First-principles data

Task: estimate the LDA result for Al2NbTa2 (No. 127) (remark: doubtful: it includes the strain energy of another functional's geometry).
Answer: ΔHf -0.18 eV atom⁻¹

Task: estimate the HISS result for YbNi2P2 (Fmmm).
Answer: electronic density of states near the Fermi level (within about 0.4 eV) 0.295 states/eV per atom

Task: estimate the BEEF-vdW result for substitutional Cl on the Se site in Cu3AsSe4 (No. 121) (1 in 16) (remark: doubtful: it includes the strain energy of another functional's geometry).
Answer: ΔE_sub -0.85 eV

Q: What does PBEsol give for Be2RaP2 (No. 139) (remark: doubtful: the gap is so narrow that the bands may be inverted)?
A: The effective mass of electrons is 0.35 m₀.

Task: estimate the r²SCAN+D3(BJ) result for GaSe2 (No. 2).
Answer: directionally averaged hole effective mass (harmonic mean) 1.694 m₀

Task: estimate the LDA result for the (100) surface of UPd2Ge2 (I4/mmm) (4.1 Å film) (remark: not the ground state; doubtful: it includes the strain energy of another functional's geometry).
Answer: surface energy γ 1.62 J/m2

Q: What does HSE06 give for Tl4Ca4S4BrCl3 (No. 160)?
A: The calculated bandgap is 3.23 eV.

Q: What does HSE06 give for substitutional Au on the Hg site (site 2 of 2) in HgMgSe2 (No. 1) (12.5% Au)?
A: The calculated max. energy gap near EF is 0.978 eV, the calculated energy gap between occupied and unoccupied states is 0.978 eV, the total spin moment ms of the cell is 1 μ_B and the highest spin moment of any atom is 0.319 μ_B.

Q: What does r2SCAN give for substitutional Cu on the Ru site in Al3Ru4Mo (No. 139) (1 in 16)?
A: The electronic density of states near the Fermi level (within about 0.4 eV) is 0.298 states/eV per atom.

Task: estimate the r²SCAN+rVV10 result for a neutral Sn monovacancy in SnPd2SrAs (No. 129) (30-atom cell, from the pure elements).
Answer: defect formation enthalpy ΔHf 2.23 eV

Q: What does MACE-MPA-0 (machine-learned potential) give for substitutional Ga on the Zn site (site 1 of 3) in Zn4PdBa2Ge3 (No. 21) (1 in 12)?
A: The ΔE_sub is -0.05 eV.

Q: What does rVV10 give for a sheet of V3S2 (No. 139) (3 layers)?
A: The energy of cleavage is 0.56 J/m2.

Q: What does LDA give for a sheet of In8Te2Se3S3 (remark: doubtful)?
A: The ionization potential (IP) is 5.64 eV.

Task: estimate the MACE-MPA-0 (machine-learned potential) result for CuPd3Ba3 (No. 12).
Answer: ΔHf -0.43 eV atom⁻¹

Q: What does PBEsol give for a (100) film of AlGa2MgCa (about 11 Å thick, with Sn for the outermost Al)?
A: The electronic density of states near the Fermi level (within about 0.2 eV) is 0.425 states/eV per atom.

Task: estimate the HSE12s result for a (10-10)-oriented surface of PbPdYb (No. 189) (20.3 Å film).
Answer: work function Φ 3.30 eV